- cubic Laves phase LaAl2 [Fd-3m], dilute Sn solute: DFT (r2SCAN) (remark: it replaces Al; with a chemical potential of -0.69 eV for the replaced atom) heat of solution from its element -0.83 eV
- orthorhombic Sc2SeS2 [Immm, #71], selenium self-interstitial, growth conditions most conducive to defect formation: r2SCAN with HSE06 band edges (remark: further charges may be stable) formation energy with Fermi level at valence band top (charge +4) 0.12 eV, formation energy with Fermi level at valence band top (charge +3) 0.18 eV, formation energy with Fermi level at valence band top (charge +2) 0.47 eV, formation energy with Fermi level at valence band top (charge +1) 0.74 eV, formation energy with Fermi level at valence band top (charge 0) 0.85 eV, formation energy with Fermi level at valence band top (charge -1) 2.77 eV
- orthorhombic SeS [Fddd, #70], (001) surface plane, outermost layer Se, subsurface 2 S, from the bulk band edges: hybrid DFT (HSE06) electron affinity 3.47 eV
- tetragonal PdGa5 [I4/mcm, #140], (110) surface plane, outermost layer a half layer of Ga, subsurface Ga: DFT (r2SCAN) tensile surface stress averaged over directions 1.6 N/m
- monoclinic Ba2GeP2 [P21/c, #14], (010) surface plane, outermost layer Ge, subsurface 2 P, from the bulk band edges: hybrid DFT (HSE06) ionization potential 3.87 eV
- cassiterite (SnO2), pair made of a gallium dopant on a tin site and an indium dopant on a tin site: DFT (r2SCAN) transition level above valence band (-1/-2) 0.55 eV
- monoclinic AgW2O2F9 [P2/c, #13]: r2SCAN+rVV10 calculated layer band gap 3.24 eV, calculated layer least direct gap 3.25 eV, calculated layer band gap with spin-orbit coupling 3.04 eV
- beta-Ca3Al2N4, carbon dopant on a nitrogen site, Wyckoff site 8f, x = 0.12, y = 0.32, z = 0.02: r2SCAN with HSE06 band edges transition level above valence band (0/-1) 1.49 eV, transition level below conduction band (0/-1) 2.26 eV
- orthorhombic Ba4RhSbO8 [Cmmm, #65], silicon dopant on an antimony site: r2SCAN with HSE06 band edges (remark: further charges may be stable) unpaired electrons (charge 0) 1, unpaired electrons (charge -1) 0.00
- Ba2MnO3 [C2/c], (10-1) surface, ending in BaMn over BaO2, from the bulk band edges: r2SCAN+U electron affinity 0.02 eV
- orthorhombic AuIn4S3 [Pmmn, #59], (100) surface plane, outermost layer AuIn4S3, subsurface AuIn4S3: r2SCAN+rVV10 surface energy 0.49 J/m²
- cubic Li2AgSb [F-43m, #216], (110) surface plane, outermost layer Li2AgSb, subsurface Li2AgSb: DFT (r2SCAN) surface energy 0.53 J/m²
- La2RuRh3As4 [P-4m2], (001) surface, ending in half a plane of La over As: DFT (r2SCAN) work function 1.98 eV
- PtSnSe [Pca21], (021) surface, ending in half a plane of Se over Sn, Pt, Se and Sn: DFT (r2SCAN) work function 4.54 eV
- Mg9Si5 [P63/m], neutral Si vacancy, site 4e at 0 0 0.1, Si-rich: DFT (r2SCAN) formation energy 0.70 eV
- monoclinic MnNb3O6 [C2/m, #12], (10-1) surface plane, outermost layer 4 O, subsurface a half layer of Mn and Nb: DFT (r2SCAN) surface energy 0.97 J/m²